wurtzite ZnS [P63mc] was studied in DFT (r2SCAN), where its lowest optical phonon at the zone centre (negative if imaginary) equals 73.07 cm⁻¹.